According to r2SCAN+rVV10, I-covered CoSi$_2$(111), Si-Co-Si trilayer terminated (3.6 I per nm², starting from the bare surface) (lateral cell area of 1.10 nm²) has a back-bond scission count per cell of 0.
According to r2SCAN+rVV10, the W(110) surface carrying 1.2 adsorbed nitrogen atoms per nm², with no termination before adsorption (lateral cell area of 0.85 nm²) has a back-bond scission count per cell of 0.
At the r2SCAN+rVV10 level, the Ir(100) surface carrying 3.4 adsorbed chlorine atoms per nm², with no termination before adsorption (lateral cell area of 1.18 nm²) shows a back-bond scission count per cell of 0.
According to r2SCAN+rVV10, initially bare rutile TiO2(110), after adsorbing 5.2 HBr per nm² (1.15 nm² cell) (remark: a rebuilt layer, which a real surface needn't reach; sensitive to the slab's thickness) has a back-bond scission count per cell of 4.
At the r2SCAN+rVV10 level, the initially clean α-MoO$_3$(010) surface after adsorption of 7.0 HF molecules per nm² (lateral cell area of 1.29 nm²) (remark: a rebuilt layer, which a real surface needn't reach; the slab may be too thin) shows a back-bond scission count per cell of 7.
At the r2SCAN+rVV10 level, O-substituted NbN(100) (10.3 N per nm² replaced, starting from the bare surface) (lateral cell area of 0.78 nm²) (remark: a rebuilt layer, which a real surface needn't reach) shows a back-bond scission count per cell of 1.
According to r2SCAN+rVV10, the Mo(211) surface carrying 16.5 adsorbed bromine atoms per nm², with no termination before adsorption (lateral cell area of 0.97 nm²) (remark: a rebuilt layer, which a real surface needn't reach; r2SCAN+rVV10's magnetism here may be an artefact) has a back-bond scission count per cell of 16.
According to r2SCAN+rVV10, S-substituted MgO(100) (8.5 O per nm² replaced, starting from the bare surface) (lateral cell area of 1.41 nm²) (remark: a rebuilt layer, which a real surface needn't reach) has a back-bond scission count per cell of 8.
At the r2SCAN+rVV10 level, TiO$_2$-terminated tetragonal SrTiO$_3$(001), initially clean, with 0.8 HBr nm⁻² adsorbed (lateral cell area of 1.21 nm²) shows a back-bond scission count per cell of 0.
At the r2SCAN+rVV10 level, initially clean InP(110) after adsorption of 0.7 O atoms per nm² (lateral cell area of 1.47 nm²) (remark: this coverage is unstable against its neighbours, or a lower structure was missed) shows a back-bond scission count per cell of 0.
At the r2SCAN+rVV10 level, HF/hexagonal La$_2$O$_3$(0001) at 7.5 HF nm⁻², from the clean surface (lateral cell area of 1.20 nm²) (remark: a rebuilt layer, which a real surface needn't reach) shows a back-bond scission count per cell of 42.
According to r2SCAN+rVV10, Br-for-NH$_2$ exchanged GaN(10-10) at 2.0 per nm², with one NH$_2$ on each top Ga and one H on each top N before the exchange (lateral cell area of 0.99 nm²) has a back-bond scission count per cell of 0.